hybrid DFT (HSE06) run on Zn2GaPN4 in I-4 finished: E_form = -0.51 eV per atom